First-principles data

reaction C2* → 2 C* on Ru(0001) precovered with 11.8 F per nm², simulation cell of 1.02 nm² in the surface plane
functional: rev-vdW-DF2
remark: this method missed its lab check on clean surfaces' barriers; the layer rearranges into a higher form than its reference, and a lower one may exist; the barrier may be too high, as the path starts above the reactants' lowest state
activation energy (Ea) relative to the adsorbed reactant state: 1.88 eV

elementary step SiH3N(CH3)2* + * → N(CH3)2* + SiH3* on Mo(110)
functional: rev-vdW-DF2
remark: this method missed its lab check; it probably has a faster way to split
activation energy (Ea) relative to the adsorbed reactant state: 0.49 eV
transition-state energy relative to the gas-phase reactant: -2.51 eV

elementary step CH2CHC(O)CHCHC* + * → CH2CHC(O)CHCC* + H* on Rh(211)
functional: optB88-vdW//rev-vdW-DF2
remark: the same calculation in rev-vdW-DF2 missed its lab check
activation energy (Ea) relative to the adsorbed reactant state: 0.82 eV

dissociation of adsorbed SiBr3 into SiBr2* and Br* on Si-terminated C54 TiSi2(111)
functional: r2SCAN+rVV10//rev-vdW-DF2
remark: the same calculation in rev-vdW-DF2 missed its lab check
activation energy (Ea) relative to the adsorbed reactant state: 0.13 eV

the reaction cyclo[C(CHCH)CHCHCHCH]* → cyclo[C(CHC)CHCHCHCH]* + H* on Ir(111)
functional: r2SCAN+rVV10//rev-vdW-DF2
remark: the same calculation in rev-vdW-DF2 missed its lab check
activation energy (Ea) relative to the adsorbed reactant state: 0.53 eV

H2* dissociation to 2 H* on Co(0001)
functional: optB88-vdW//rev-vdW-DF2
remark: the same calculation in rev-vdW-DF2 missed its lab check; a stray imaginary mode, so a lower structure may lie near; it probably has a faster way to split; DFT didn't follow the whole path
activation energy (Ea) relative to the adsorbed reactant state: 0.21 eV
transition-state energy relative to the gas-phase reactant: -0.01 eV

the reaction Ni(CO)3* → Ni(CO)2* + CO* on Ni-terminated δ-Ni2Si(100) (axes b < a < c)
functional: optB88-vdW//rev-vdW-DF2
remark: the same calculation in rev-vdW-DF2 missed its lab check
activation energy (Ea) relative to the adsorbed reactant state: 0.33 eV